A neutral O vacancy (next to 3 Ga) in ZnGa2GeO6 (P-3m1) (40-atom cell, from the pure elements) was studied in r²SCAN, where its energy of formation equals 4.49 eV.
Within OFR2, a neutral oxygen-site vacancy (V_O) (6-fold site) in Ba3GaO5 (I4/mcm) (36-atom cell, from the pure elements) (remark: doubtful: it includes the strain energy of another functional's geometry) is found to have an energy of formation of 0.52 eV.
A neutral Se vacancy (next to 2 Mn and 2 V) in VMn2Se3 (Pm) (24-atom cell, from the pure elements) was studied in rVV10, where its energy of formation equals 3.00 eV.
Neutral interstitial phosphorus (P_i) in Ga5AlP2As4 (P3m1) (36-atom cell, from the pure elements) was studied in WC (remark: doubtful: it includes the strain energy of another functional's geometry), where its energy of formation equals 2.51 eV.
Within HSE06, a neutral scandium-on-yttrium antisite defect (Sc_Y) (site 1 of 4) in Y6ScAlN8 (P2/m) (32-atom cell, from the pure elements) (remark: doubtful: it includes the strain energy of another functional's geometry) is found to have an energy of formation of -0.41 eV.
Within optB88-vdW, a neutral carbon interstitial defect (C_i) in IrRh5S8 (I-4m2) (28-atom cell, from the pure elements) (remark: doubtful: it includes the strain energy of another functional's geometry) is found to have an energy of formation of 2.96 eV.
Within HSE06+D3(BJ), a neutral niobium-site vacancy (V_Nb) in NbOCl2Br (C2) (30-atom cell, from the pure elements) (remark: doubtful: it includes the strain energy of another functional's geometry) is found to have an energy of formation of 10.38 eV.
A neutral gold-site vacancy (V_Au) in LaAuSTe (Pbcm) (32-atom cell, from the pure elements) was studied in PET-OMat-S (machine-learned potential), where its energy of formation equals 0.19 eV.
Within r²SCAN+D3(BJ), a neutral selenium-site vacancy (V_Se) (site 2 of 3) in WSe6ICl6 (P-1) (28-atom cell, from the pure elements) is found to have an energy of formation of 0.45 eV.
A neutral aluminum-site vacancy (v_Al) in V2CoAl (I4/mmm) (32-atom cell, from the pure elements) was studied in PBEsol, where its energy of formation equals 3.29 eV.
A neutral zinc-site vacancy (V_Zn) (5-fold site) in Ca2Zn3Ga4Al (P-4m2) (40-atom cell, from the pure elements) was studied in PBEsol (remark: doubtful), where its energy of formation equals 0.93 eV.
A neutral hydrogen interstitial defect (H_i) in Co6ZrSi4 (P-6m2) (33-atom cell, from the pure elements) was studied in LDA (remark: doubtful: it includes the strain energy of another functional's geometry), where its energy of formation equals 0.03 eV.
Within r²SCAN+rVV10, a neutral lead-site vacancy (V_Pb) (next to 4 S and 2 Se) in Pb3Sn2SSe4 (I4/mmm) (30-atom cell, from the pure elements) (remark: doubtful) is found to have an energy of formation of 1.78 eV.
A neutral tin-site vacancy (V_Sn) in SnCr2Te4 (I4_1/amd) (28-atom cell, from the pure elements) was studied in PET-OMat-S (machine-learned potential), where its energy of formation equals 0.16 eV.
A neutral Ga vacancy in SrZnGa (Imm2) (24-atom cell, from the pure elements) was studied in HSE06 (remark: doubtful: it includes the strain energy of another functional's geometry), where its energy of formation equals 1.59 eV.
Within LDA, a neutral Zn vacancy in YRhZn4 (F-43m) (24-atom cell, from the pure elements) (remark: doubtful: it includes the strain energy of another functional's geometry) is found to have an energy of formation of 1.79 eV.
A neutral germanium-on-tin antisite defect (Ge_Sn) (site 3 of 5) in Si6GeSn5 (Cm) (36-atom cell, from the pure elements) was studied in MACE-MPA-0 (machine-learned potential), where its energy of formation equals -0.08 eV.
A neutral silicon-on-iron antisite defect (Si_Fe) (14-fold site) in Fe5Al2Si (Fmmm) (32-atom cell, from the pure elements) was studied in PET-OMat-S (machine-learned potential), where its energy of formation equals 0.79 eV.
Within OFR2, a neutral germanium-site vacancy (V_Ge) (5-fold site) in SrMg4Ge3 (P4/mmm) (32-atom cell, from the pure elements) (remark: doubtful: it includes the strain energy of another functional's geometry) is found to have an energy of formation of 1.81 eV.
A neutral S-on-Hg antisite in MgCd2HgS4 (P3m1) (32-atom cell, from the pure elements) was studied in PET-OMat-S (machine-learned potential), where its energy of formation equals 1.52 eV.
Within PBEsol, a neutral oxygen interstitial defect (O_i) in PbCd3S4 (Pm) (32-atom cell, from the pure elements) is found to have an energy of formation of 0.10 eV.
A neutral manganese-on-palladium antisite defect (Mn_Pd) (site 2 of 5) in HfMnPd14 (P4/mmm) (32-atom cell, from the pure elements) was studied in PBEsol, where its energy of formation equals -0.51 eV.
A neutral Cd vacancy (site 1 of 2) in MgCd2Zn3S6 (P3m1) (48-atom cell, from the pure elements) was studied in PBEsol (remark: doubtful), where its energy of formation equals 3.49 eV.
Within HSE06, a neutral lanthanum-site vacancy (V_La) (11-fold site) in La2CoGe2 (C2/m) (30-atom cell, from the pure elements) (remark: doubtful: it includes the strain energy of another functional's geometry) is found to have an energy of formation of 4.76 eV.
A neutral silicon-site vacancy (V_Si) (8-fold site) in Co3Si2 (P-6m2) (30-atom cell, Co-rich) was studied in r²SCAN, where its energy of formation equals 2.58 eV.
Within SevenNet-l3i5 (machine-learned potential), a neutral titanium-site vacancy (V_Ti) in Ti2Cr2GaS8 (Imm2) (26-atom cell, from the pure elements) is found to have an energy of formation of 4.96 eV.
Within PBEsol, a neutral nitrogen-site vacancy (V_N) (next to 1 Y and 5 Zr) in YZr3N4 (Cmmm) (32-atom cell, from the pure elements) is found to have an energy of formation of 3.55 eV.
A neutral gold-site vacancy (V_Au) in BaAu3Si (R3) (35-atom cell, from the pure elements) was studied in SG4 (remark: doubtful: it includes the strain energy of another functional's geometry), where its energy of formation equals 0.55 eV.
Within PBEsol, neutral interstitial phosphorus (P_i) in Al8NP7 (P-4m2) (64-atom cell, from the pure elements) (remark: doubtful) is found to have an energy of formation of 2.61 eV.
Within optB88-vdW, a neutral hydrogen interstitial defect (H_i) in HfZrAs2S2 (C2) (30-atom cell, from the pure elements) (remark: doubtful: it includes the strain energy of another functional's geometry) is found to have an energy of formation of 0.77 eV.
A neutral Cu vacancy (site 1 of 2) in YCuAl2 (C2/m) (36-atom cell, from the pure elements) was studied in HSE06 (remark: doubtful: it includes the strain energy of another functional's geometry), where its energy of formation equals 1.83 eV.
A neutral silicon-site vacancy (V_Si) (site 3 of 4) in Ge2Si (Pmm2) (48-atom cell, Si-rich) was studied in HSE06 (remark: doubtful: it includes the strain energy of another functional's geometry), where its energy of formation equals 3.65 eV.